First-principles data

| Compound | System | Theory | Remark | Electric quadrupole coupling constant C_Q of the O-17 nucleus [MHz] | Quadrupole asymmetry parameter η |
|---|---|---|---|---|---|
| amorphous form of InGaZnO$_{4}$ | O atom (bonded to 1 In and 2 Zn; to 1 In and 3 Zn without the defect; 3.34 Å from the defect) at interstitial H (charge -1; as a hydroxyl; nearest metals Zn at 2.3 Å, Ga at 2.4 Å, Zn at 2.6 Å, Ga at 2.7 Å and Zn at 2.7 Å) | r2SCAN | such values missed their lab check; a learned potential made the glass; the structure isn't a minimum in HSE06; it may ionize in a larger cell; metals trap two of the electrons, and in HSE06 such forms are almost never as stable as charge +1; includes a lasting rearrangement of the glass | 2.92 | 0.58 |